With PBE0-D3(BJ), we obtain for the gas-phase reaction Cu(OH) → Cu + OH a Cu-O distance to the leaving ligand in the reactant of 1.763 Å, a total Wiberg-Mayer bond order to the leaving ligand of 0.73, a relaxed force constant of the bond that breaks of 310 N/m, a Bader charge on the leaving ligand in the reactant of -0.56 e and an electronic dissociation energy to unrelaxed fragments of 296 kJ/mol.